Ga2InN6Sc3 [Cm]
functional: BLYP
electron band mass: 0.46 mₑ

r-BN [R3m], 2D sheet, 3 ML
functional: non-SCC DFTB+LJ (tight binding)
electron band mass: 0.54 mₑ

As2CdS6Zn [C2]
functional: PBE+D3(BJ)
electron band mass: 0.24 mₑ

Sb2Se3 [Pnma]
functional: PBE+D3(BJ)
remark: doubtful: the k-points may have missed a band edge, or a crossing of bands
electron band mass: 0.51 mₑ
measured: electron mass 2.2 m_e